{"formula": "NbWS4", "sg": "P-6m2", "case": "neutral S vacancy (next to 3 W), 24-atom cell", "xc": "PBE+D3(BJ)", "DOS within ~0.4 eV of E_F [states/eV per atom]": 0.421}
{"formula": "rock-salt SnAs", "sg": "Fm3̄m, #225", "xc": "GGA-PBE", "remark": "doubtful: it includes the strain energy of another functional's geometry", "ΔH_f [eV per atom]": -0.05}
{"formula": "TaMoS₄", "sg": "Cm, #8", "xc": "PBE+D3(BJ)", "volume per atom [Å3/atom]": 17.8}
{"formula": "Al₂NP(112̄0) slab", "sg": "R3m, #160", "case": "film thickness 7.0 Å", "xc": "revPBE", "remark": "doubtful: it includes the strain energy of another functional's geometry", "surface energy per unit area [J m-2]": 0.37}
{"formula": "hexagonal antiperovskite LiBa₃N", "case": "In substitutional on Li (InLi), on 1 of 6 sublattice sites", "xc": "r²SCAN", "cell parameter a [Å]": 8.165, "lattice parameter c [Å]": 6.850, "avg. dopant–NN distance (12 neighbors) [Å]": 4.101, "atomic volume change ΔΩ/Ω_0 [%]": -2.764}
{"formula": "zinc-blende AlP", "sg": "F4̄3m, #216", "xc": "SCAN", "volume per atom [Å3/atom]": 20.5}
{"formula": "zinc-blende CuCl(110) slab", "sg": "F4̄3m, #216", "case": "film thickness 9.4 Å", "xc": "HSE", "theoretical direct gap E_g,dir [eV]": 2.741, "measured": "bulk CuCl (F-43m): band gap = 3.5 eV (direct)"}
{"formula": "Sc₂InGa₂N₅", "sg": "Cm, #8", "xc": "r2SCAN+D3(BJ)", "remark": "doubtful: it includes the strain energy of another functional's geometry", "ΔH_f [eV per atom]": -0.94}
{"formula": "ScPdZnAl", "sg": "F-43m", "case": "(110) surface, 9.0 Å film", "xc": "GGA-PBE", "vacuum work function [eV]": 4.05}
{"formula": "CaMn₂Ge₂(100) slab", "sg": "I4/mmm, #139", "case": "film thickness 3.9 Å", "xc": "GGA-PBEsol", "theoretical E_g [eV]": 0.00}
{"formula": "NaLiC₂", "sg": "C2, #5", "case": "neutral C monovacancy (VC) (site 3 of 3), supercell of 24 atoms", "xc": "rev-vdW-DF2", "total magnetic moment per cell [Bohr magnetons]": 2, "max. atomic spin moment m_s [Bohr magnetons]": 0.740}
{"formula": "InAlSb₂(112̄0) slab", "sg": "P3m1, #156", "case": "film thickness 4.5 Å", "xc": "SCAN", "remark": "doubtful: it includes the strain energy of another functional's geometry", "surface energy per unit area [J m-2]": 0.43}
{"formula": "MgO", "sg": "Fm3̄m, #225", "xc": "r2SCAN+D4", "theoretical largest energy gap near the Fermi level [eV]": 5.620, "theoretical occupied-unoccupied gap [eV]": 5.620, "measured": "band gap = 7.6 eV"}
{"formula": "face-centered cubic Co(111) slab", "case": "film thickness 10.2 Å", "xc": "LDA", "DOS within ~0.2 eV of E_F [states/eV per atom]": 1.214, "spin polarisation in the vicinity of the Fermi level [%]": -72.64, "max. atomic spin moment m_s [Bohr magnetons]": 1.729}
{"formula": "HfO2", "sg": "Pca21", "case": "(100) surface, 10.5 Å film", "xc": "HSE06@PBE", "CBM depth below vacuum [eV]": 2.34, "measured": "HfO2 (phase not stated): electron affinity = 2.5 eV"}
{"formula": "Cr₃Si", "sg": "Pm3̄n, #223", "case": "neutral antisite Cr on the Si sublattice (CrSi), supercell of 32 atoms", "xc": "GGA-PBEsol", "DOS within ~0.4 eV of E_F [states/eV per atom]": 0.773}
{"formula": "Al3GaP3As", "sg": "Cm", "xc": "r²SCAN", "max. Γ phonon freq. (computed cell) [1/cm]": 439.1, "ΔE_mix vs. Cm Ga₄P₃As and Cm Al₄P₃As [meV per atom]": 5.830}
{"formula": "YScInN₃(010) slab", "sg": "Imm2, #44", "case": "film thickness 7.0 Å", "xc": "GGA-PBEsol", "surface energy per unit area [J m-2]": 1.07}
{"formula": "CsKSe(110) slab", "sg": "F4̄3m, #216", "case": "film thickness 11.3 Å", "xc": "revTPSS", "CBM depth below vacuum [eV]": 1.26}
{"formula": "Ga₃As₂N", "sg": "I4̄m2, #119", "xc": "GGA-PBEsol", "volumetric mass density [g/cm³]": 5.630, "⟨d_NN⟩ [Å]": 2.243, "cell parameter a [Å]": 3.747, "lattice parameter c [Å]": 15.68, "mean interatomic distance between nitrogen and its 4 nearest neighbouring atoms [Å]": 2.098, "mean interatomic distance between arsenic and its 4 nearest neighbouring atoms [Å]": 2.392}
{"formula": "tetragonal CaC₂(110) slab", "case": "film thickness 16.2 Å", "xc": "SevenNet-l3i5 (machine-learned potential)", "surface energy per unit area [J m-2]": 0.33}
{"formula": "FeCoNi₂B₂", "sg": "Fmm2, #42", "xc": "GGA-PBE", "DOS within ~0.2 eV of E_F [states/eV per atom]": 0.894, "spin polarisation in the vicinity of the Fermi level [%]": -38.50, "max. atomic spin moment m_s [Bohr magnetons]": 2.092}
{"formula": "Li3Ga2", "sg": "R-3m", "case": "(0001) surface, 18.4 Å film", "xc": "GGA-PBE", "vacuum work function [eV]": 4.26}
{"formula": "FeCo₂(112̄0) slab", "sg": "P6̄m2, #187", "case": "film thickness 7.3 Å", "xc": "r²SCAN", "vacuum work function [eV]": 4.25}